Crystal	Symmetry	Method	Remark	Mixing energy relative to BaSr3Zr2Ti2O12 and BaCa3Zr2Ti2O12 in the R3m structure [meV atom⁻¹]
ordered Ba0.25Sr0.5Ca0.25Zr0.5Ti0.5O3	R3m	DFT (r2SCAN)	doubtful: the cell and its end members may not have kept one structure	0.861